Simulation summary

crystal; system; theory; remark; shift of the conduction band edge on doping (aligned at the host's cores) [eV]; spectral weight kept by the conduction band edge [%]; share of the conduction band edge on Mn [%]; spin splitting of the conduction band edge (minority minus majority) [eV]
SiGe (F-43m) with a substitutional manganese concentration of 1.5×10²¹ cm⁻³ (6.25% of the silicon sublattice); ordered alloy, periodically repeated neutral dopants, lattice constants fixed at the undoped r2SCAN values, no SOC; r2SCAN; "not checked against measurements; its carriers are neither clearly free nor bound"; 0.109; 80; 14; -0.174